monoclinic Hf9Hg5C8 (space group C2/m) | DFT (r2SCAN) | mean atomic volume: 16 A^3/atom
hexagonal BaScGa (space group P-62m) | DFT (PBEsol) | modulus of elasticity in shear: 13 GPa | Young modulus: 36 GPa
monoclinic Cu2GeTeSe2 (space group Cc) | r2SCAN+rVV10 | theoretical E_gap: 0.1 eV
BiScTeO6 (space group P-31c), ion: O, by: vacancy, directions: 1 | r2SCAN (on a learned potential's structures, which DFT didn't relax again where its forces were small, with any size correction from that potential's own relaxations) | Em(V_O) along the lowest-barrier path: 1.75 eV
Ca3TeO6 (space group R-3) | DFT (PBEsol) | bulk modulus B0: 108 GPa
cubic Cu6ZnO8(111) surface (space group Fm-3m) | DFT (r2SCAN) | adsorption energy of H2O calculated with the r²SCAN functional: -0.49 eV
LuScPd (space group I41/amd), interstitial H | DFT (r2SCAN) | interstitial hydrogen binding energy: 0.83 eV | excess volume of the cell with one added H atom over the pristine cell: 0.2 Å³ | ΔM_tot of the cell on adding one H atom: 0.00 μB
monoclinic BiTa7V7ReO40 (space group Cm) | r2SCANh | theoretical E_gap: 2.5 eV
tetragonal tin(II) tungstate (space group I41/amd) | DFT (r2SCAN) | mass density: 6.12 g/cm3 | energy above the convex hull of competing phases: 130 meV atom⁻¹ | cohesive energy per atom: 5.66 eV per atom
tetragonal K4SnS4 (space group P-421c) | r2SCAN+rVV10 | ΔEf: -1.2 eV per atom
monoclinic Ba2CaB2N4 (space group C2/m) | r2SCAN+rVV10 | mean atomic volume: 17 A^3/atom
KCa15Sb8 (space group P4mm) | r2SCAN+rVV10 | ΔEf: -1.0 eV per atom
tetragonal Ta5W17GeSb (space group P4mm) | DFT (r2SCAN) (remark: the magnetic order is undecided) | net spin moment: 0.0 μB/atom
LiGdHg4Cd6Te6Se6 (space group P1) | r2SCAN+rVV10 | bulk modulus B0: 42 GPa
cubic HfTiRu2 (space group Fm-3m) | DFT (r2SCAN) | mass density: 11.35 g/cm3 | energy above the convex hull of competing phases: 35 meV atom⁻¹ | cohesive energy per atom: 6.73 eV per atom | density of states at the Fermi level: 0.16 per eV per atom
monoclinic HgBe4Te5 (space group C2) | DFT (r2SCAN) | net spin moment: 0.0 μB/atom